formula & symmetry & system & functional & remark & formation energy [eV per atom] \\
\hline
hexagonal TaNbC$_{2}$ & P$\bar{6}$m2 & P-6m2 order with 62% unlike pairs & DFT-LDA & doubtful: it includes the strain energy of another functional's geometry & -0.21 \\
orthorhombic ReTe$_{2}$ & Pnma & - & PBE+D3(BJ) & - & 0.04 \\